First-principles data

## Zr₆AuIn (Pm-3, #200)
r2SCAN results
λ: 0.44
proportion of the total e-ph coupling strength λ carried by the three lowest-lying branches: 15 %
superconducting Tc: 0.58 K
superconducting critical temperature Tc (anisotropic calculation): 0.62 K
McMillan superconducting critical temperature: 0.65 K
Allen–Dynes Tc: 0.66 K

## ScIr₃B (Pm-3m, #221)
PBEsol with spin–orbit coupling results
λ: 0.37
proportion of the total e-ph coupling strength λ carried by the three lowest-lying branches: 43 %
superconducting Tc: 0.15 K
superconducting critical temperature Tc (anisotropic calculation): 0.19 K
McMillan superconducting critical temperature: 0.15 K
Allen–Dynes Tc: 0.15 K

## Lu₅In₃O (I4/mcm, #140)
r2SCAN results
λ: 0.11
proportion of the total e-ph coupling strength λ carried by the three lowest-lying branches: 8 %
superconducting Tc: 0.00 K
superconducting critical temperature Tc (anisotropic calculation): 0.00 K
renormalized Sommerfeld coefficient γ0(1 + λep): 4.1 mJ/(K² mol of formula units)
spin-summed density of states at the Fermi energy: 0.17 per eV per atom

## La₂ZrPd₉ (P4/mmm, #123)
r2SCAN results
λ: 0.13
proportion of the total e-ph coupling strength λ carried by the three lowest-lying branches: 14 %
superconducting Tc: 0.00 K
superconducting critical temperature Tc (anisotropic calculation): 0.00 K
renormalized Sommerfeld coefficient γ0(1 + λep): 7.7 mJ/(K² mol of formula units)
spin-summed density of states at the Fermi energy: 0.24 per eV per atom